Simulation summary

A neutral zinc vacancy defect (VZn) in tetragonal Pt9Pd2Zn (space group P4/mmm) (48-atom cell) was studied in BEEF-vdW, where its electronic density of states near the Fermi level (within about 0.4 eV) equals 1.262 states/eV per atom.